Simulation summary

Within r2SCAN on r2SCAN+rVV10 geometries, one N2 molecule in amorphous Si36O75H6 cell representing SiO2 with one OH per six silicon atoms (at one cell's lowest site, centred 3.17 Å from the nearest atom of the undisturbed glass, closest contact N to O 3.05 Å) (remark: not checked against measurements; the glass is a bond-switching model) is found to have an insertion energy (from the gas phase, negative when bound) of -0.09 eV.
O trapped at a vacancy of Ta in Ta2N in P-31m (O next to 5 Ta and 2 N, including the vacancy's formation, O taken from H2O with release of H2, removed Ta referred to the pure element) was studied in PBEsol on rescaled r2SCAN geometries (remark: not checked against measurements), where its E_sol (no ZPE) equals 2.07 eV and its energy of dissolution (r2SCAN ZPVE included) equals 1.86 eV.
an Zr atom inserted into amorphous WN (relaxed from the largest voids, mean over sites) was studied in PBEsol on r2SCAN geometries (remark: not checked against measurements; a learned potential made the glass), where its E_sol (ref. bulk Zr) equals -2.81 eV.
Si on N's site in WN in Pm-3m was studied in optB86b-vdW on r2SCAN geometries (remark: not checked against measurements), where its Si impurity formation energy, referenced to bulk Si and N2 equals 2.80 eV.
A sulfur interstitial defect in ruthenium aluminide in Pm-3m (most stable site, S next to 2 Al and 4 Ru, S taken from S2 gas) was studied in RPBE on rescaled r2SCAN geometries (remark: not checked against measurements), where its E_sol (no ZPE) equals 2.35 eV and its energy of dissolution (r2SCAN ZPVE included) equals 2.42 eV.
Within r2SCAN+rVV10 on r2SCAN geometries, a single Mg interstitial in bond-switching amorphous SiO2 of ordinary density (charge +1, Fermi level at mid-gap, mean over cells' lowest sites) (remark: not checked against measurements; the glass is a bond-switching model) is found to have an E_sol (ref. bulk Mg) of 0.45 eV and a solution energy relative to an isolated Mg atom of -1.37 eV.
One Ne atom in non-crystalline HfSiO4 (at one cell's lowest site, centred 3.04 Å from the nearest atom of the undisturbed glass, closest contact Ne to O 3.05 Å) was studied in PBE0-D3(BJ) on r2SCAN+rVV10 geometries (remark: not checked against measurements; a learned potential made the glass), where its insertion energy (from the gas phase, negative when bound) equals -0.11 eV.
Cu dissolved interstitially in amorphous silicon nitride SiN:H with 20% H (charge -1, Fermi level at mid-gap, mean over cells' lowest sites) was studied in PBEsol on r2SCAN geometries (remark: not checked against measurements; the glass is a bond-switching model; the guest binds to a flaw of the glass in some cells), where its E_sol (ref. bulk Cu) equals 1.76 eV and its solution energy relative to an isolated Cu atom equals -2.32 eV.
Within HSE06 on r2SCAN geometries, Mg dissolved interstitially in amorphous silicon nitride SiN:H with 20% H (charge +2, Fermi level at mid-gap, mean over cells' lowest sites) (remark: not checked against measurements; the glass is a bond-switching model; the guest binds to a flaw of the glass in some cells) is found to have a solution energy relative to an isolated Mg atom of -1.52 eV.
The V_Si–N complex in titanium monosilicide in Pnma (N next to 5 Ti, including the vacancy's formation, N taken from N2 gas, removed Si referred to the pure element) was studied in PBEsol on rescaled r2SCAN geometries (remark: not checked against measurements), where its E_sol (no ZPE) equals 0.71 eV and its energy of dissolution (r2SCAN ZPVE included) equals 0.72 eV.
Within rev-vdW-DF2 on r2SCAN+rVV10 geometries, one CO2 molecule in amorphous SiBCN (hydrogen content 8 at.%, cell composition Si28B24N54C8H10) (at one cell's lowest site, centred 2.62 Å from the nearest atom of the undisturbed glass, closest contact O to H 2.07 Å) (remark: not checked against measurements; the glass is a bond-switching model; for the intact gas, which may also react with the glass) is found to have an insertion energy (from the gas phase, negative when bound) of -0.19 eV.
Within r²SCAN, a rhodium interstitial defect in titanium disilicide in Fddd (remark: not checked against measurements) is found to have a dissolution energy of Rh, referenced to bulk Rh of 1.42 eV.
Within RPBE on r2SCAN geometries, interstitial Au in TiN in Fm-3m (remark: not checked against measurements; it pushes an atom of N off its site) is found to have a dissolution energy of Au, referenced to bulk Au of 11.42 eV.
Within PBEsol on r2SCAN geometries, a germanium atom occupying a copper lattice site in copper dialuminide in I4/mcm (rich limits set by the pure elements or spontaneous vacancies, ignoring other compounds) (remark: not checked against measurements) is found to have a solution energy of Ge under Cu-rich conditions, relative to bulk Ge of 1.01 eV and a solution energy of Ge under Al-rich conditions, relative to bulk Ge of 0.48 eV.
Within r²SCAN, the V_Mo–F complex in AlMo3 in Pm-3n (F next to 1 Al and 2 Mo, including the vacancy's formation, F taken from F2 gas, removed Mo referred to the pure element) (remark: not checked against measurements) is found to have an E_sol (no ZPE) of 1.29 eV and a solution energy E_sol including zero-point energy of 1.31 eV.
Within r2SCAN+rVV10 on r2SCAN geometries, an extra Rh atom in amorphous HfO2 (charge +2, Fermi level at mid-gap, mean over cells' lowest sites) (remark: not checked against measurements; a learned potential made the glass; the glass settled further in some cells) is found to have an E_sol (ref. bulk Rh) of 2.48 eV and a solution energy relative to an isolated Rh atom of -3.31 eV.